crystal  system  method  remark  result
gaseous Zn(NHtBu)2  name: bis(tert-butylamido)zinc  ωB97M-V//ωB97X-D3(BJ)  -  N 2p contribution to the orbital from which the electron is removed in vertical ionisation 82 %; C 2p contribution to the orbital from which the electron is removed in vertical ionisation 9 %; root-mean-square radius of the orbital emptied on vertical ionisation 1.5 Å
gaseous GeH3(NiPr2)  name: (diisopropylamino)germane  ωB97M-V//ωB97X-D3(BJ)  -  N 2p contribution to the orbital from which the electron is removed in vertical ionisation 71 %; C 2p contribution to the orbital from which the electron is removed in vertical ionisation 14 %; H 1s contribution to the orbital from which the electron is removed in vertical ionisation 9 %; root-mean-square radius of the orbital emptied on vertical ionisation 1.7 Å
gaseous YBr2(NH2)  name: amidodibromoyttrium  ωB97M-V//ωB97X-D3(BJ)  -  N 2p contribution to the orbital from which the electron is removed in vertical ionisation 88 %; Y 4d contribution to the orbital from which the electron is removed in vertical ionisation 9 %; root-mean-square radius of the orbital emptied on vertical ionisation 1.2 Å
gaseous Ru(NMe2)3  name: tris(dimethylamido)ruthenium  ωB97M-V//ωB97X-D3(BJ)  spin-contaminated  N 2p contribution to the orbital from which the electron is removed in vertical ionisation 80 %; H 1s contribution to the orbital from which the electron is removed in vertical ionisation 17 %; root-mean-square radius of the orbital emptied on vertical ionisation 2.5 Å
gaseous Co(tBu-dad)  name: (1,4-di-tert-butyl-1,4-diazabutadiene)cobalt  ωB97M-V//ωB97X-D3(BJ)  a ground state's spin is unsure; spin-contaminated  N 2p contribution to the orbital from which the electron is removed in vertical ionisation 50 %; C 2p contribution to the orbital from which the electron is removed in vertical ionisation 42 %; fraction of the vertically ionized orbital outside the occupied free-atom shells 6 %; root-mean-square radius of the orbital emptied on vertical ionisation 1.9 Å
gaseous hmds  name: bis(trimethylsilyl)aminyl radical  ωB97M-V//ωB97X-D3(BJ)  -  N 2p contribution to the orbital from which the electron is removed in vertical ionisation 69 %; C 2p contribution to the orbital from which the electron is removed in vertical ionisation 21 %; root-mean-square radius of the orbital emptied on vertical ionisation 1.8 Å
gaseous Ti(NCO)4  name: tetrakis(isocyanato)titanium  ωB97M-V//ωB97X-D3(BJ)  -  N 2p contribution to the orbital from which the electron is removed in vertical ionisation 63 %; O 2p contribution to the orbital from which the electron is removed in vertical ionisation 32 %; root-mean-square radius of the orbital emptied on vertical ionisation 2.9 Å
gaseous HfCl4(NMe3)  name: tetrachloro(trimethylamine)hafnium  ωB97M-V//ωB97X-D3(BJ)  -  N 2p contribution to the orbital from which the electron is removed in vertical ionisation 46 %; Cl 3p contribution to the orbital from which the electron is removed in vertical ionisation 27 %; H 1s contribution to the orbital from which the electron is removed in vertical ionisation 14 %; C 2p contribution to the orbital from which the electron is removed in vertical ionisation 7 %; root-mean-square radius of the orbital emptied on vertical ionisation 2.4 Å
gaseous Mo(NtBu)2Me2  name: bis(tert-butylimido)dimethylmolybdenum  ωB97M-V//ωB97X-D3(BJ)  -  N 2p contribution to the orbital from which the electron is removed in vertical ionisation 60 %; C 2p contribution to the orbital from which the electron is removed in vertical ionisation 30 %; root-mean-square radius of the orbital emptied on vertical ionisation 2.2 Å
gaseous ZrF3(NH2)  name: amidotrifluorozirconium  ωB97M-V//ωB97X-D3(BJ)  -  N 2p contribution to the orbital from which the electron is removed in vertical ionisation 86 %; Zr 4d contribution to the orbital from which the electron is removed in vertical ionisation 8 %; root-mean-square radius of the orbital emptied on vertical ionisation 1.2 Å
gaseous SiN  name: silicon mononitride  ωB97M-V//ωB97X-D3(BJ)  -  N 2p contribution to the orbital from which the electron is removed in vertical ionisation 65 %; Si 3p contribution to the orbital from which the electron is removed in vertical ionisation 18 %; Si 3s contribution to the orbital from which the electron is removed in vertical ionisation 10 %; N 2s contribution to the orbital from which the electron is removed in vertical ionisation 4 %; fraction of the vertically ionized orbital outside the occupied free-atom shells 4 %; root-mean-square radius of the orbital emptied on vertical ionisation 1.4 Å